Task: estimate the r²SCAN with half a core hole result for an O atom (neighbours Zn at 1.94 Å (which has 3 O), Zn at 2.06 Å (3 O), In at 2.20 Å (5 O), In at 2.21 Å (5 O); 2.78 Å from the defect) at an O vacancy (charge +2; the missing O was bonded to 1 In and 3 Zn; nearest metals In at 2.0 Å, Zn at 2.0 Å, Zn at 2.3 Å, Zn at 3.1 Å and Zn at 3.2 Å) in low-density amorphous InGaZnO4 (4.75 g/cm³) (1 eV broadening, energies calibrated against the measured ZnO peak) (remark: such values missed their lab check; a learned potential made the glass).
Answer: E_onset (O K-edge, σ = 0.25 Mb) 531.72 eV, intensity-weighted mean energy of the O K-edge absorption (528–548 eV) 538.48 eV, energy position of peak 1 of 3 in the O K-edge X-ray absorption near-edge structure 534.2 eV, O K-edge absorption peak energy (2nd of 3 peaks) 536.0 eV and O K-edge XANES peak position (peak 3 of 3) 543.9 eV

Q: What does HSE06 hybrid DFT give for an interstitial Pd atom (Pd_i) in bixbyite In2O3?
A: The nearest-neighbour distance dNN of Pd (neighbour: O), charge +4 is 2.01 Å, the nearest-neighbour distance dNN of Pd (neighbour: O), charge +3 is 2.03 Å, the nearest-neighbour distance dNN of Pd (neighbour: O), charge +2 is 2.21 Å, the nearest-neighbour distance dNN of Pd (neighbour: O), charge +1 is 2.22 Å and the nearest-neighbour distance dNN of Pd (neighbour: O), charge 0 is 2.04 Å.